* Po2Se [P63mc]: r2SCAN+rVV10 mean electron effective mass 0.11 electron masses
* CsLuGeSe3 [P21/m, No. 11]: r2SCAN+rVV10 mean electron effective mass 0.43 electron masses
* silver tantalum chloride (AgTaCl6) [R-3, No. 148]: r2SCAN+rVV10 hole mass (in the ab plane) 2.5 m_e, hole mass (along c) 5.1 m_e
* As2S5 [Fdd2]: r2SCAN+rVV10 shifted to the HSE06 gap refractive index at long wavelengths 2.40, electronic permittivity 5.77, refractive index at 589 nm 2.57, birefringence at long wavelengths 0.360, birefringence at 589 nm 0.456, Abbe number 11 [experimental value: As2S5 (amorphous): refractive index = 2.2 (at 633 nm)]
* intermetallic La3Mg3IrIn2 [P-62m, No. 189]: DFT (r2SCAN) net magnetic moment 0.06 μB per atom
* calcium copper tungsten oxide (Ca2CuWO6) [P21/c, No. 14]: DFT (r2SCAN) (remark: elastically unstable) elastic constant (C44) 95.6 GPa, elastic constant (C55) 79.4 GPa, elastic constant (C66) -49.3 GPa, elastic constant (C15) 10.0 GPa, elastic constant (C25) -5.1 GPa, elastic constant (C35) 16.7 GPa
* potassium manganese vanadium fluoride (K2MnVF6) [Fm-3m, No. 225]: r2SCAN+U formation energy -3.05 eV per atom
* Zr3TiMn8 [P1]: DFT (r2SCAN) bulk modulus 81 GPa